{"formula": "yttrium and molybdenum co-doped ZrO2, monoclinic P21/c polymorph, 12.5% and 6.25% of cation sites respectively", "case": "stress-free, one quasi-random Zr26Y4Mo2O64 cell", "xc": "r2SCAN+rVV10", "remark": "not checked against measurements", "Hill bulk modulus [GPa]": 147, "Hill shear modulus [GPa]": 85}
{"formula": "polar orthorhombic (Pca21) HfO2 with Sn on 25% of the cation sites", "case": "stress-free, one quasi-random Hf24Sn8O64 cell", "xc": "PBEsol", "remark": "not checked against measurements", "Hill bulk modulus [GPa]": 136, "Hill shear modulus [GPa]": 93}
{"formula": "silicon and titanium co-doped HfO2, monoclinic P21/c polymorph, 3.12% and 3.12% of cation sites respectively", "case": "stress-free, one quasi-random Hf30SiTiO64 cell", "xc": "r2SCAN+rVV10", "remark": "not checked against measurements", "Hill bulk modulus [GPa]": 191, "Hill shear modulus [GPa]": 94}
{"formula": "molybdenum-doped tetragonal ZrO2 (P42/nmc), 12.5% of cation sites occupied by Mo, with compensating vacancies on 6.25% of cation sites", "case": "stress-free, one quasi-random Zr26Mo4O64 cell", "xc": "r2SCAN+rVV10", "remark": "not checked against measurements; the tetragonal cell is distorted, and is tetragonal only on average", "Hill bulk modulus [GPa]": 168, "Hill shear modulus [GPa]": 52}
{"formula": "ZrO2 in the tetragonal P42/nmc structure with Tm replacing 12.5% of the cations, charge-balanced by vacancies on 3.12% of the O sites", "case": "stress-free, one quasi-random Zr28Tm4O62 cell", "xc": "r2SCAN+rVV10", "remark": "not checked against measurements", "Hill bulk modulus [GPa]": 190, "Hill shear modulus [GPa]": 76}
{"formula": "vacancy-compensated Fe-doped Pca2₁ HfO2, Fe on 6.25% of cation sites and vacancies on 1.56% of O sites", "case": "stress-free, one quasi-random Hf30Fe2O63 cell", "xc": "r2SCAN+rVV10", "remark": "not checked against measurements", "Hill bulk modulus [GPa]": 206, "Hill shear modulus [GPa]": 108}
{"formula": "polar orthorhombic (Pca21) Hf0.5Zr0.5O2 with Yb on 18.8% of the cation sites and compensating vacancies on 4.69% of the O sites", "case": "stress-free, one quasi-random Hf13Zr13Yb6O61 cell", "xc": "LDA", "remark": "not checked against measurements; the polar phase is strongly distorted", "Hill bulk modulus [GPa]": 222, "Hill shear modulus [GPa]": 88}
{"formula": "polar orthorhombic (Pca21) HfO2 with Al on 6.25% of the cation sites and compensating vacancies on 1.56% of the O sites", "case": "stress-free, one quasi-random Hf30Al2O63 cell", "xc": "r2SCAN+rVV10", "remark": "not checked against measurements", "Hill bulk modulus [GPa]": 202, "Hill shear modulus [GPa]": 94}
{"formula": "tetragonal (P42/nmc) Hf0.5Zr0.5O2 co-doped with 6.25 at.% Ca and 6.25 at.% W (cation basis)", "case": "stress-free, one quasi-random Hf14Zr14Ca2W2O64 cell", "xc": "r2SCAN+rVV10", "remark": "not checked against measurements; the tetragonal cell is distorted, and is tetragonal only on average", "Hill bulk modulus [GPa]": 180, "Hill shear modulus [GPa]": 59}
{"formula": "polar orthorhombic (Pca21) ZrO2 with Pb on 6.25% of the cation sites and compensating vacancies on 3.12% of the O sites", "case": "stress-free, one quasi-random Zr30Pb2O62 cell", "xc": "LDA", "remark": "not checked against measurements", "Hill bulk modulus [GPa]": 191, "Hill shear modulus [GPa]": 96}
{"formula": "vacancy-compensated Mn-doped Pca2₁ ZrO2, Mn on 3.12% of cation sites and vacancies on 1.56% of O sites", "case": "stress-free, one quasi-random Zr31MnO63 cell", "xc": "PBEsol", "remark": "not checked against measurements", "Hill bulk modulus [GPa]": 200, "Hill shear modulus [GPa]": 96}
{"formula": "vacancy-compensated Sm-doped HfO2 (monoclinic, P21/c) with 18.8% Sm on cation sites and 4.69% vacancies on O sites", "case": "stress-free, one quasi-random Hf26Sm6O61 cell", "xc": "r2SCAN+rVV10", "remark": "not checked against measurements", "Hill bulk modulus [GPa]": 186, "Hill shear modulus [GPa]": 85}
{"formula": "tetragonal (P42/nmc) Hf0.5Zr0.5O2 with Sc on 6.25% of the cation sites and compensating vacancies on 1.56% of the O sites", "case": "stress-free, one quasi-random Hf15Zr15Sc2O63 cell", "xc": "r2SCAN+rVV10", "remark": "not checked against measurements", "Hill bulk modulus [GPa]": 181, "Hill shear modulus [GPa]": 62}
{"formula": "Sc,Ta-codoped polar orthorhombic HfO2 (Pca2₁) with 6.25% Sc and 6.25% Ta on the cation sites", "case": "stress-free, one quasi-random Hf28Sc2Ta2O64 cell", "xc": "r2SCAN+rVV10", "remark": "not checked against measurements", "Hill bulk modulus [GPa]": 225, "Hill shear modulus [GPa]": 120}
{"formula": "La-doped ferroelectric ZrO2 (Pca21, 6.25% cation substitution, 1.56% of O sites vacant for charge compensation) with dopants filling adjacent (001) cation planes one after another", "case": "stress-free, Zr30La2O63 cell", "xc": "r2SCAN+rVV10", "remark": "not checked against measurements", "Hill bulk modulus [GPa]": 188, "Hill shear modulus [GPa]": 97}
{"formula": "vacancy-compensated Al-doped Pca2₁ Hf0.75Zr0.25O2, Al on 12.5% of cation sites and vacancies on 3.12% of O sites", "case": "stress-free, one quasi-random Hf21Zr7Al4O62 cell", "xc": "LDA", "remark": "not checked against measurements; uncertain, as one strain is very soft", "Hill bulk modulus [GPa]": 183, "Hill shear modulus [GPa]": 89}
{"formula": "vacancy-compensated Sb-doped Pca2₁ Hf0.5Zr0.5O2, Sb on 18.8% of cation sites and vacancies on 4.69% of O sites", "case": "stress-free, one quasi-random Hf13Zr13Sb6O61 cell", "xc": "HSE06", "remark": "not checked against measurements; uncertain, as one strain is very soft", "Hill bulk modulus [GPa]": 126, "Hill shear modulus [GPa]": 72}
{"formula": "polar orthorhombic (Pca21) ZrO2 with Sn on 6.25% of the cation sites", "case": "stress-free, one quasi-random Zr30Sn2O64 cell", "xc": "PBEsol", "remark": "not checked against measurements", "Hill bulk modulus [GPa]": 193, "Hill shear modulus [GPa]": 100}
{"formula": "Mg,Mo-codoped polar orthorhombic ZrO2 (Pca2₁) with 3.12% Mg and 3.12% Mo on the cation sites", "case": "stress-free, one quasi-random Zr30MgMoO64 cell", "xc": "r²SCAN", "remark": "not checked against measurements", "Hill bulk modulus [GPa]": 171, "Hill shear modulus [GPa]": 98}
{"formula": "tetragonal (P42/nmc) HfO2 with Mg on 9.38% of the cation sites and compensating vacancies on 4.69% of the O sites", "case": "stress-free, one quasi-random Hf29Mg3O61 cell", "xc": "r2SCAN+rVV10", "remark": "not checked against measurements; the tetragonal cell is distorted, and is tetragonal only on average; nearer to cubic than to tetragonal", "Hill bulk modulus [GPa]": 197, "Hill shear modulus [GPa]": 76}
{"formula": "polar orthorhombic (Pca21) HfO2 with Zr on 50% of the cation sites, with the dopants filling adjacent cation planes in turn, normal to the polar phase's a axis", "case": "stress-free, Hf16Zr16O64 cell", "xc": "PBEsol", "remark": "not checked against measurements", "Hill bulk modulus [GPa]": 215, "Hill shear modulus [GPa]": 109}
{"formula": "La,W-codoped polar orthorhombic ZrO2 (Pca2₁) with 6.25% La and 3.12% W on the cation sites", "case": "stress-free, one quasi-random Zr29La2WO64 cell", "xc": "r2SCAN+rVV10", "remark": "not checked against measurements", "Hill bulk modulus [GPa]": 190, "Hill shear modulus [GPa]": 98}
{"formula": "vacancy-compensated Dy-doped Pca2₁ Hf0.5Zr0.5O2, Dy on 12.5% of cation sites and vacancies on 3.12% of O sites", "case": "stress-free, one quasi-random Hf14Zr14Dy4O62 cell", "xc": "PBEsol", "remark": "not checked against measurements", "Hill bulk modulus [GPa]": 202, "Hill shear modulus [GPa]": 85}
{"formula": "Gd,Ga-codoped polar orthorhombic (Pca2_1) Hf0.5Zr0.5O2 with Gd on 6.25% and Ga on 6.25% of the cation sites and compensating vacancies on 3.12% of the O sites", "case": "stress-free, one quasi-random Hf14Zr14Gd2Ga2O62 cell", "xc": "PBEsol", "remark": "not checked against measurements", "Hill bulk modulus [GPa]": 203, "Hill shear modulus [GPa]": 89}